Calculated properties

Compound, Space group, Theory, Result
Rb8As2Se, "Immm, #71", r²SCAN+rVV10, electric field gradient (EFG) Vzz at arsenic nuclei -3.98 ×10²¹ V/m²; As-site field-gradient asymmetry parameter 0.19; size of the As NMR quadrupolar coupling CQ 30.0 MHz; highest As NQR frequency 15.1 MHz; electric field gradient (EFG) Vzz at selenium nuclei 6.16 ×10²¹ V/m²; Se-site field-gradient asymmetry parameter 0.11
Ag2CsBr2F, "P21/m, #11", r²SCAN+rVV10, electric field gradient (EFG) Vzz at fluorine nuclei -6.61 ×10²¹ V/m²; F-site field-gradient asymmetry parameter 0.15